DFT results

r2SCAN+rVV10 gives a Cr$_{\mathrm{Mo}}$ center in Nb$_{4}$MoSi$_{3}$ in No. 15 (1 out of 4) a substitution energy E$_{sub}$ of 0.45 eV.

v2-sregTM gives a sheet of InAlSe3 (remark: doubtful) an ionization energy of 6.44 eV.